First-principles data

When an In atom (neighbours O at 2.08, 2.11, 2.17, 2.17, 2.29 and 2.59 Å; nearest metal In at 3.18 Å; 5.01 Å from the defect) at an O vacancy (charge +1; the missing O was bonded to 4 In; nearest metals In at 2.2 Å, In at 2.3 Å, In at 2.5 Å, In at 2.5 Å and Ga at 3.5 Å) in amorphous InGaZnO4 of low density (5.53 g/cm³) is calculated with HSE06 on r2SCAN geometries (remark: not checked against measurements; a learned potential made the glass; this method's Ga and In couplings were 30 to 70% too small in two measured radicals; the isotropic part lacks core polarization; this form is never the stable one in HSE06), the ¹¹⁵In Fermi contact hyperfine coupling is 95.0 MHz, the ¹¹⁵In HFCC (smallest-magnitude principal component) is 91.0 MHz, the ¹¹⁵In hyperfine coupling tensor principal component (intermediate in magnitude) is 91.0 MHz and the largest-magnitude eigenvalue of the In-115 hyperfine matrix is 101 MHz.